When tetragonal Ru$_{6}$AgPt (P4/mmm) is calculated with BEEF-vdW, the average volume per atom is 14.6 Å³ per atom.
When Cl6Na2Pu (C2/m) is calculated with PBEsol, the average volume per atom is 28.6 Å³ per atom.
We ran rVV10 on monoclinic C$_{10}$H$_{24}$P$_{2}$O$_{4}$ (C2/m) and found that its average volume per atom is 9.3 Å³ per atom.
We ran SevenNet-l3i5 (machine-learned potential) on orthorhombic Cu$_{2}$Zn$_{3}$O$_{5}$ (Immm) and found that its average volume per atom is 10.3 Å³ per atom.